Simulation summary

Crystal  Symmetry  System  Method  Remark  Result
ScAl  Pm-3m  Sc vacancy  DFT (PBEsol)  the same calculation in r2SCAN missed its lab check on diffusion in compounds  effective defect formation energy in the stoichiometric compound at 300 °C 0.78 eV
Al vacancy on Al/Ta-terminated D022 Al3Ta(112)  -  ideal truncation of the bulk crystal  DFT (PBEsol)  not checked against measurements; its lowest form is Ta vacancy plus Ta on Al's site  300 °C effective formation energy referred to the bulk crystal at stoichiometry 1.17 eV
trigonal Al₃Ni₂  P3̄m1  Al_Ni-V_Ni pair  DFT (r2SCAN)  this method missed its lab check on diffusion in compounds  effective defect formation energy in the stoichiometric compound at 300 °C 1.22 eV
adatom of zirconium on the Zr-terminated (101̄0) facet of the P6/mmm phase of Zr₄Al₃  -  most stable termination, unreconstructed  DFT (PBEsol)  not checked against measurements; its lowest form is Zr on Al's site plus Al adatom  300 °C effective formation energy referred to the bulk crystal at stoichiometry 0.77 eV
orthorhombic Al₃Ni  Pnma  Al interstitial  RPBE  not checked against measurements; its lowest form is Al on Ni's site plus Ni interstitial  effective defect formation energy in the stoichiometric compound at 300 °C 1.84 eV; E_bind (positive = bound) for Al on Ni's site and Ni interstitial 0.71 eV
Al adatom on Al/Lu-terminated C15 Al2Lu(110)  -  most stable termination, unreconstructed  RPBE  not checked against measurements; this ideal face wouldn't be stable in equilibrium  300 °C effective formation energy referred to the bulk crystal at stoichiometry -0.09 eV
Mo5Si3  I4/mcm  interstitial Si  RPBE  not checked against measurements  effective defect formation energy in the stoichiometric compound at 300 °C 4.69 eV
single Si vacancy at the Si-terminated (110) surface of B20 RhSi  -  most stable termination, unreconstructed  DFT (PBEsol)  not checked against measurements  300 °C effective formation energy referred to the bulk crystal at stoichiometry 0.67 eV
cubic Al₃Li  Pm3̄m  Li_Al-V_Al pair  DFT (r2SCAN)  this method missed its lab check on diffusion in compounds  effective defect formation energy in the stoichiometric compound at 300 °C 1.11 eV
tetragonal Al₃Ru₂  I4/mmm  Al interstitial  RPBE  not checked against measurements; uses lower magnetic states in which it wasn't relaxed  effective defect formation energy in the stoichiometric compound at 300 °C 4.82 eV
cubic CoSi₂  Fm3̄m  Si_Co-V_Co pair  DFT (r2SCAN)  this method missed its lab check on diffusion in compounds  effective defect formation energy in the stoichiometric compound at 300 °C 1.58 eV
trigonal Al₃Pt₂  P3̄m1  Al vacancy  DFT (r2SCAN)  this method missed its lab check on diffusion in compounds  effective defect formation energy in the stoichiometric compound at 300 °C 1.72 eV